When a nitrogen–zinc defect pair (N_Si–Zn_Si) in diamond cubic Si [Fd-3m, cubic] (net spin moment: 1 μB for charge 0, 0 μB for charge -1) is calculated with DD-r²SCAN (remark: such values missed their lab check), the effective vibrational energy ħΩ of the charge 0 state along the 0/-1 configuration coordinate is 11 meV, the Franck–Condon relaxation energy in charge state -1 after a vertical transition from charge state 0 is 0.17 eV, the S (q = -1, from the q = 0 geometry) is 12, the effective vibrational energy ħΩ of the charge -1 state along the 0/-1 configuration coordinate is 14 meV and the 0 K emission peak width (FWHM) for capture of a CBM electron by the 0 charge state is 0.13 eV.

We ran HSE06-D3(BJ) on r²SCAN+rVV10 geometries on a single O atom on free-standing monolayer 1H-MoS2 with two S vacancies, one per face, as close together as possible (at the transition state for permeation) (remark: bonds of the sheet break open) and found that its net magnetic moment is 2 Bohr magnetons, its magnitude of the strongest oppositely oriented atomic moment, PAW-sphere integration is 0.10 Bohr magnetons, its maximum local moment magnitude, PAW-sphere integrated is 0.64 Bohr magnetons and its calculated E_LUMO − E_HOMO at Γ (79 sheet atoms per periodic cell) is 1.14 eV.

When a gallium–oxygen defect pair (Ga_As–O_As) in zinc-blende GaAs [F-43m, cubic] (charge state +1) is calculated with DFT-r2SCAN (remark: the ground state's spin is unsure), the 2-atom average of the As net atomic charge (Bader) at 5.0 Å from the defect center is -0.67 e, the QTAIM charge of a single As atom 5.3 Å away from the defect centre is -0.66 e and the QTAIM charge of a single As atom 5.7 Å away from the defect centre is -0.67 e.

We ran HSE06 on r²SCAN geometries on a Ga atom (bonded to 4 O; 3.92 Å from the defect) at an O vacancy holding one H (charge +1; as H on metal; the missing O was bonded to 3 Ga; nearest metals Ga at 1.8 Å, Ga at 2.0 Å, Ga at 2.5 Å, Ga at 3.4 Å and In at 3.6 Å) in amorphous In-Ga-Zn-O (In:Ga:Zn = 1:4:1) (remark: such values missed their lab check; a learned potential made the glass) and found that its ⁷¹Ga NMR quadrupolar coupling parameter C_Q is -18.5 MHz.

When H elimination from Mo((CH3)3CN)2(N(CH3)2)2* to Mo(CH3C(CH2)(CH3)N)((CH3)3CN)(N(CH3)2)2* + H* on the Mo(110) slab precovered by 9.1 CO species per nm² (surface cell area 1.75 nm²) is calculated with r²SCAN+rVV10//rev-vdW-DF2 (remark: the same calculation in rev-vdW-DF2 missed its lab check on clean surfaces' barriers; the barrier may be far too high, as the path may not begin at the reactant's lowest pose; it binds differently on the clean surface), the ΔE_TS relative to the clean surface (gas-phase reference for both) is 4.60 eV.

We ran DFT-HSE06 on a molybdenum-on-silicon substitution (Mo_Si) in 3C-SiC (3C polytype, charge +1, spin 1/2, about D2d symmetry, nucleus: C with 4 Si at 1.88 to 1.89 Å, 3.63 Å from the atom with the most spin, mean of 4 alike) and found that its A(¹³C) principal value (smallest in magnitude) is -0.29 MHz, its principal ¹³C hyperfine coupling constant of intermediate magnitude is -0.94 MHz, its principal ¹³C hyperfine coupling constant of largest magnitude is -1.10 MHz and its core polarisation term of the ¹³C isotropic HFCC is 0.10 MHz.

When a zero-bias MIM junction of FE Hf0.5Zr0.5O2(001) (Pca2_1) with Ti(0001) on both sides (cation-ordered monodomain film of 8 cation layers, hcp Ti electrodes strained to the film lattice, sharp interfaces, P relative to cubic fluorite) is calculated with PBEsol on r²SCAN+rVV10 geometries (remark: the same calculation in HSE06 missed its lab check; the film became distorted at an interface), the electron Schottky barrier height with polarization pointing away from the interface is 0.82 eV, the electron Schottky barrier height with polarization pointing toward the interface is 0.36 eV, the Schottky barrier for holes Φ_Bp (P away from the contact) is 3.19 eV and the hole Schottky barrier height with polarization pointing toward the interface is 3.65 eV.

When an arsenic-on-magnesium substitution (As_Mg) in MgZn3Se4 [P-43m, cubic] (ordered alloy, at the chemical-potential limit that minimizes the defect formation energy, μ_As = -0.01 eV and μ_Mg = -2.72 eV referenced to the elements) is calculated with r²SCAN with HSE06 band edges (remark: not checked against measurements), the defect formation energy at the valence band maximum (q = +2) is -0.34 eV, the defect formation energy at the valence band maximum (q = +1) is -0.01 eV, the defect formation energy at the valence band maximum (q = 0) is 1.89 eV, the defect formation energy at the valence band maximum (q = -1) is 4.15 eV, the defect formation energy at the valence band maximum (q = -2) is 7.14 eV and the defect formation energy at the valence band maximum (q = -3) is 10.32 eV.

When the reaction N-H* + SiMe3(NMe2) → N-SiMe3* + HNMe2 (first ligand exchange) on θ-TaN(0001), with a full layer of NH in the places of the next N (0.89 nm² cell) is calculated with RPBE//r²SCAN+rVV10 (remark: r2SCAN+rVV10 missed its lab check on barriers; its electronic state is in doubt), the activation energy from the adsorbed state is 3.57 eV, the ΔE_TS with reactants at infinite separation as reference is 4.02 eV, the reverse barrier from the adsorbed products is 3.09 eV and the overall barrier height, largest energy difference between any state and a later, higher one, counting desorption is 4.02 eV.

We ran DFT-r2SCAN on an In atom (with a share of the trapped electrons; neighbours O at 2.14, 2.16, 2.19, 2.22 and 2.29 Å; nearest metal In at 2.86 Å; 2.12 Å from the defect) at an O vacancy (charge 0; the missing O was bonded to 4 In; nearest metals In at 1.9 Å, In at 2.1 Å, In at 2.3 Å, In at 2.8 Å and In at 3.9 Å) in amorphous In2O3 (a-In2O3) (remark: a learned potential made the glass; the structure isn't a minimum in HSE06; it may ionize in a larger cell) and found that its change in s-orbital occupation in the atomic sphere relative to the same atom in the defect-free structure is 0.05.

When the nitrogen vacancy with an added fluorine atom near the interface of Si3N4 deposited on the polar faces of GaN (5.1 Å from the Ga-face GaN (0001) interface (interface 1) into the amorphous Si3N4) is calculated with DFT-HSE06 (remark: one site in one model; one charge is only metastable; this method missed its lab check), the trap energy E_T − E_V for the +2/+1 transition, with respect to the GaN valence band is 3.87 eV.

When iron diffusing by the vacancy mechanism in TaC [Fm-3m, cubic] (substitutional on the Ta site, paired with a Ta vacancy, chemical potentials limited by the elemental phases or spontaneous vacancy formation, competing compounds neglected) is calculated with PBEsol on r²SCAN geometries (remark: the same calculation in r2SCAN missed its lab check; diffusion in real samples may be far faster), the activation energy of diffusion with equilibrium vacancies, Ta-rich is 7.72 eV and the activation energy of diffusion with equilibrium vacancies, C-rich is 7.29 eV.

We ran DFT-HSE06 on a lead-on-aluminum substitution (Pb_Al) in Ga3AlP4 [P-43m, cubic] (ordered structure, atoms exchanged with the bulk elements) (remark: not checked against measurements) and found that its defect formation energy at mid-gap is 2.63 eV, its most stable charge state with the Fermi level at midgap is 1 e, its defect formation energy at the valence band maximum (q = +1) is 1.49 eV, its defect formation energy at the valence band maximum (q = 0) is 3.28 eV and its defect formation energy at the valence band maximum (q = -1) is 5.49 eV.

When H_Al in RhAl(110) (Al/Rh-terminated, site depth 4.3 Å) (H sitting off-center within the vacancy, E_f of the vacancy included) is calculated with RPBE on rescaled rev-vdW-DF2 geometries (remark: the same calculation in rev-vdW-DF2 missed its lab check on pure metals), the E_f(H_Al) with μ_H = ½ E(H2, g) and μ_Al from bulk Al is 2.80 eV.

When the process Mo(NH)I2(a) → Mo(HI)NI(a) on a β-Mo2N(001) slab terminated by Mo/N is calculated with optB88-vdW//rev-vdW-DF2 (remark: this method puts whole depositions too far uphill; the program warned about an electronic state), the Δ_rE for separately adsorbed species is 2.43 eV.

When the gas-phase dissociation BBr3(NHMe2)⁺ → BBr3⁺ + HNMe2 is calculated with ωB97M-V//ωB97X-D3(BJ) (remark: not checked against measurements), the reaction energy for dissociation at 0 K is 2.91 eV.

When a C atom (bonded to 3 H and N; one of 2 alike) of intact adsorbed SiMe3(NMe2) on pristine Cu2O(111) (coverage 0.81 × 10¹⁴ cm⁻²) is calculated with r²SCAN+rVV10 (remark: another termination may be more stable; the surface is metastable, as it has a lower form), the min. C-H bond distance is 1.09 Å, the longest C–H bond is 1.10 Å, the C–N bond length is 1.49 Å and the height above the topmost non-hydrogen atom of the adsorbate-free surface is 2.0 Å.

When O on Se's site next to a vacancy of W in 2H-WSe2 [P63/mmc] (2H polytype, at the measured lattice, charge -3, Cs symmetry, local vibrational mode: the 3rd highest of 4) is calculated with RPBE (remark: may lie within the host's longitudinal optical band), the harmonic frequency is 309 cm-1.

We ran LDA on PBEsol geometries on Rh randomly substituted for Al in Al3Sc [Pm-3m, cubic] (2.9 defects per 100 lattice sites, i.e. 4% of the Al sublattice) and found that its density of states at the Fermi level is 0.36 states/(eV atom).

We ran DFT-PBEsol on Mg diffusion along the (11-21)[1-100] symmetric tilt grain boundary in hcp Ru (remark: the same calculation in r2SCAN missed its lab check) and found that its [1-100] diffusion activation energy, migration plus any defect formation is 3.43 eV, its [11-2-6] diffusion activation energy, migration plus any defect formation is 3.43 eV, its minimum activation energy over directions, referenced to bulk diffusion is -1.73 eV and its activation enthalpy of s·δ·D_gb relative to volume diffusion, lowest-energy direction is -2.36 eV.

When an O atom (bonded to 1 In and 2 Ga; 3.79 Å from the defect) at interstitial H (charge -1; as H on metal; nearest metals In at 1.8 Å, In at 2.2 Å, In at 2.5 Å, Ga at 3.0 Å and Ga at 3.2 Å) in amorphous In-Ga oxide (In:Ga = 1:1) is calculated with DFT-r2SCAN (remark: such values missed their lab check; a learned potential made the glass; usually not the lowest form at this charge), the ¹⁷O NMR quadrupolar coupling parameter C_Q is 5.66 MHz and the η_Q is 0.53.

When the etch step (*O)SiF3 + *Si-F → *O-*Si + SiF4(g), where the two that stay were already bonded before the step (SiF4 leaving, with a neighbour's F; once the site has reacted with 1 HF) on amorphous SiO2 with 4.1 × 10¹⁴ F atoms/cm² (Si site with initial Si-F bond lengths of 1.56, 1.57 and 1.57 Å and Si-O of 1.61 Å, cleavage of the 1.61 Å bond, 1.45 nm² surface cell) is calculated with HSE06-D3(BJ)//r²SCAN+rVV10 (remark: r2SCAN+rVV10 missed its lab check on barriers; one patch of a glass that a learned potential made; one site of one small amorphous model; the products lie above the transition state; the saddle covers only part of the step; the saddle may be that of another motion; the surface is metastable, as it has a lower form), the E_a is 2.90 eV and the overall activation barrier including desorption (largest uphill energy difference from any state to a later one) is 3.32 eV.

When the band of the C-C stretch of CH bonded to two C and Hf (mixed with the bend of CH bonded to two C and Hf; C-C stretch of CH3 bonded to C; the 4th highest in wavenumber of 4 such; one mode per cell) at the reacting site after the step O-H* + Hf(MeCp)2Me(OMe) → O-Hf(MeCp)2(OMe)* + CH4 on hydroxylated α-Al2O3(0001), with 15.3 bridging OH per nm² (1.4 nm² cell) is calculated with r²SCAN+rVV10 (remark: not checked against measurements; the product may have lower forms), the absolute IR intensity A per cell (E-field perpendicular to the surface) is 0.1 km/mol.

We ran r²SCAN molecular dynamics on a struck As lattice atom in InGaAs2 (zinc blende with CuAu ordering, recoil atom bonded to 2 Ga and 2 In, 144-atom cell, T = 0 K, recoil about 3° off [1-1-1], 66° away from the closest nearest-neighbour bond direction, passing 2.3 Å from the As atom 3.7 Å ahead, one MD trajectory, recoil energy 10.9 eV) and found that its potential energy relative to the perfect crystal at 61.61 fs is 6.83 eV, its potential energy relative to the perfect crystal at 94.03 fs is 8.33 eV, its potential energy relative to the perfect crystal at 135.67 fs is 8.85 eV, its potential energy relative to the perfect crystal at 203.17 fs is 8.73 eV, its potential energy relative to the perfect crystal at 300.67 fs is 8.61 eV and its potential energy relative to the perfect crystal at 450.67 fs is 7.41 eV.